a collision-limit estimate on ωB97M(2)//PBE0-D3(BJ) run on gas-phase reaction Hf(NMe2)3(OH) → Hf(NMe2)2(OH) + NMe2 (remark: not checked against measurements) finished: maximum possible log10 k∞ at 200 °C, k∞ in s⁻¹ = -24.0, maximum possible log10 k∞ at 300 °C, k∞ in s⁻¹ = -16.4, maximum possible log10 k∞ at 400 °C, k∞ in s⁻¹ = -11.1
a collision-limit estimate on ωB97M(2)//PBE0-D3(BJ) run on gas-phase reaction TiF4(OMe2) → TiF4 + Me2O (remark: not checked against measurements) finished: maximum possible log10 k∞ at 200 °C, k∞ in s⁻¹ = 10.4, maximum possible log10 k∞ at 300 °C, k∞ in s⁻¹ = 11.6, maximum possible log10 k∞ at 400 °C, k∞ in s⁻¹ = 12.5
a collision-limit estimate on CCSD(T)//PBE0-D3(BJ) run on gas-phase reaction InMe2(acac) → InMe(acac) + Me, acac: acetylacetonato (remark: not checked against measurements) finished: maximum possible log10 k∞ at 200 °C, k∞ in s⁻¹ = -12.1, maximum possible log10 k∞ at 300 °C, k∞ in s⁻¹ = -6.8, maximum possible log10 k∞ at 400 °C, k∞ in s⁻¹ = -3.0
a collision-limit estimate on r2SCAN-D4//PBE0-D3(BJ) run on gas-phase reaction InMe2(OiPr) → InMe(OiPr) + Me (remark: not checked against measurements) finished: maximum possible log10 k∞ at 200 °C, k∞ in s⁻¹ = -7.6, maximum possible log10 k∞ at 300 °C, k∞ in s⁻¹ = -3.2, maximum possible log10 k∞ at 400 °C, k∞ in s⁻¹ = -0.1
a collision-limit estimate on r2SCAN-D4//PBE0-D3(BJ) run on gas-phase reaction SiH3Me → SiH2Me + H (remark: not checked against measurements) finished: maximum possible log10 k∞ at 200 °C, k∞ in s⁻¹ = -23.5, maximum possible log10 k∞ at 300 °C, k∞ in s⁻¹ = -16.3, maximum possible log10 k∞ at 400 °C, k∞ in s⁻¹ = -11.3
a collision-limit estimate on CCSD(T)//PBE0-D3(BJ) run on the gas-phase reaction InBr3(C2H4) → InBr3 + C2H4 (remark: not checked against measurements) finished: maximum possible log10 k∞ at 200 °C, k∞ in s⁻¹ = 11.5, maximum possible log10 k∞ at 300 °C, k∞ in s⁻¹ = 12.4, maximum possible log10 k∞ at 400 °C, k∞ in s⁻¹ = 13.1
a collision-limit estimate on PBE0-D3(BJ) run on gas-phase reaction MnBr3 → MnBr2 + Br (remark: not checked against measurements) finished: maximum possible log10 k∞ at 200 °C, k∞ in s⁻¹ = 1.8, maximum possible log10 k∞ at 300 °C, k∞ in s⁻¹ = 4.2, maximum possible log10 k∞ at 400 °C, k∞ in s⁻¹ = 5.8
a collision-limit estimate on ωB97M-V//PBE0-D3(BJ) run on the gas-phase reaction Ca(OtBu)2 → Ca(OtBu) + OtBu (remark: not checked against measurements) finished: maximum possible log10 k∞ at 200 °C, k∞ in s⁻¹ = -27.2, maximum possible log10 k∞ at 300 °C, k∞ in s⁻¹ = -19.2, maximum possible log10 k∞ at 400 °C, k∞ in s⁻¹ = -13.6
a collision-limit estimate on CCSD(T)//PBE0-D3(BJ) run on the gas-phase reaction [MgF2]2 → 2 MgF2 (remark: not checked against measurements) finished: maximum possible log10 k∞ at 200 °C, k∞ in s⁻¹ = -11.0, maximum possible log10 k∞ at 300 °C, k∞ in s⁻¹ = -6.1, maximum possible log10 k∞ at 400 °C, k∞ in s⁻¹ = -2.7
a collision-limit estimate on PBE0-D3(BJ) run on the gas-phase reaction In(SiH3)Cl2 → InCl2 + SiH3 (remark: not checked against measurements) finished: maximum possible log10 k∞ at 200 °C, k∞ in s⁻¹ = -9.1, maximum possible log10 k∞ at 300 °C, k∞ in s⁻¹ = -4.3, maximum possible log10 k∞ at 400 °C, k∞ in s⁻¹ = -0.9
a collision-limit estimate on ωB97M-V//PBE0-D3(BJ) run on the gas-phase reaction W(nPr)Cl5 → WCl5 + nPr (remark: not checked against measurements; spin-orbit coupling is treated only roughly; at the collision or kT/h limit) finished: maximum possible log10 k∞ at 400 °C, k∞ in s⁻¹ = 13.1
a collision-limit estimate on r2SCAN-D4//PBE0-D3(BJ) run on gas-phase reaction GaMe2(NiPr2) → GaMe2 + NiPr2 (remark: not checked against measurements) finished: maximum possible log10 k∞ at 200 °C, k∞ in s⁻¹ = -13.1, maximum possible log10 k∞ at 300 °C, k∞ in s⁻¹ = -7.3, maximum possible log10 k∞ at 400 °C, k∞ in s⁻¹ = -3.3
a collision-limit estimate on ωB97M(2)//PBE0-D3(BJ) run on gas-phase reaction GeMe3(OH) → GeMe2(OH) + Me (remark: not checked against measurements) finished: maximum possible log10 k∞ at 200 °C, k∞ in s⁻¹ = -19.0, maximum possible log10 k∞ at 300 °C, k∞ in s⁻¹ = -12.5, maximum possible log10 k∞ at 400 °C, k∞ in s⁻¹ = -7.9
a collision-limit estimate on r2SCAN-D4//PBE0-D3(BJ) run on gas-phase reaction [BH2(NEtMe)]2 → 2 BH2(NEtMe) (remark: not checked against measurements) finished: maximum possible log10 k∞ at 200 °C, k∞ in s⁻¹ = 12.6
a collision-limit estimate on ωB97M-V//PBE0-D3(BJ) run on gas-phase reaction InCpMe2 → InCpMe + Me (remark: not checked against measurements) finished: maximum possible log10 k∞ at 200 °C, k∞ in s⁻¹ = -8.9, maximum possible log10 k∞ at 300 °C, k∞ in s⁻¹ = -4.1, maximum possible log10 k∞ at 400 °C, k∞ in s⁻¹ = -0.7
a collision-limit estimate on ωB97M(2)//PBE0-D3(BJ) run on the gas-phase reaction TiCp2(OiPr)2 → TiCp2(OiPr) + OiPr (remark: not checked against measurements) finished: maximum possible log10 k∞ at 200 °C, k∞ in s⁻¹ = -12.0, maximum possible log10 k∞ at 300 °C, k∞ in s⁻¹ = -6.3, maximum possible log10 k∞ at 400 °C, k∞ in s⁻¹ = -2.3
a collision-limit estimate on PBE0-D3(BJ) run on gas-phase reaction [BeF2]2 → 2 BeF2 (remark: not checked against measurements) finished: maximum possible log10 k∞ at 200 °C, k∞ in s⁻¹ = 0.5, maximum possible log10 k∞ at 300 °C, k∞ in s⁻¹ = 3.3, maximum possible log10 k∞ at 400 °C, k∞ in s⁻¹ = 5.3
a collision-limit estimate on CCSD(T)//PBE0-D3(BJ) run on gas-phase reaction AlH2(OMe) → AlH(OMe) + H (remark: not checked against measurements) finished: maximum possible log10 k∞ at 200 °C, k∞ in s⁻¹ = -22.5, maximum possible log10 k∞ at 300 °C, k∞ in s⁻¹ = -15.7, maximum possible log10 k∞ at 400 °C, k∞ in s⁻¹ = -10.9
a collision-limit estimate on CCSD(T)//PBE0-D3(BJ) run on gas-phase reaction Zr(NMe2)3(OCH2CF3) → Zr(NMe2)3 + OCH2CF3 (remark: not checked against measurements) finished: maximum possible log10 k∞ at 200 °C, k∞ in s⁻¹ = -36.5, maximum possible log10 k∞ at 300 °C, k∞ in s⁻¹ = -26.6, maximum possible log10 k∞ at 400 °C, k∞ in s⁻¹ = -19.7
a collision-limit estimate on r2SCAN-D4//PBE0-D3(BJ) run on gas-phase reaction [Ga(OMe)]2 → 2 Ga(OMe) (remark: not checked against measurements) finished: maximum possible log10 k∞ at 200 °C, k∞ in s⁻¹ = 4.5, maximum possible log10 k∞ at 300 °C, k∞ in s⁻¹ = 6.9, maximum possible log10 k∞ at 400 °C, k∞ in s⁻¹ = 8.5
a collision-limit estimate on r2SCAN-D4//PBE0-D3(BJ) run on gas-phase reaction PMe2(NHMe) → PMe2 + NHMe (remark: not checked against measurements) finished: maximum possible log10 k∞ at 200 °C, k∞ in s⁻¹ = -12.2, maximum possible log10 k∞ at 300 °C, k∞ in s⁻¹ = -6.7, maximum possible log10 k∞ at 400 °C, k∞ in s⁻¹ = -2.9
a collision-limit estimate on CCSD(T)//PBE0-D3(BJ) run on gas-phase reaction GaMe2(OH) → GaMe(OH) + Me (remark: not checked against measurements) finished: maximum possible log10 k∞ at 200 °C, k∞ in s⁻¹ = -16.6, maximum possible log10 k∞ at 300 °C, k∞ in s⁻¹ = -10.5, maximum possible log10 k∞ at 400 °C, k∞ in s⁻¹ = -6.3
a collision-limit estimate on ωB97M(2)//PBE0-D3(BJ) run on gas-phase reaction La(iBu)Cl2 → LaCl2 + iBu (remark: not checked against measurements) finished: maximum possible log10 k∞ at 200 °C, k∞ in s⁻¹ = -11.5, maximum possible log10 k∞ at 300 °C, k∞ in s⁻¹ = -6.0, maximum possible log10 k∞ at 400 °C, k∞ in s⁻¹ = -2.2
a collision-limit estimate on r2SCAN-D4//PBE0-D3(BJ) run on gas-phase reaction PH2(OSiMe3) → PH2 + OSiMe3 (remark: not checked against measurements) finished: maximum possible log10 k∞ at 200 °C, k∞ in s⁻¹ = -20.8, maximum possible log10 k∞ at 300 °C, k∞ in s⁻¹ = -13.9, maximum possible log10 k∞ at 400 °C, k∞ in s⁻¹ = -9.1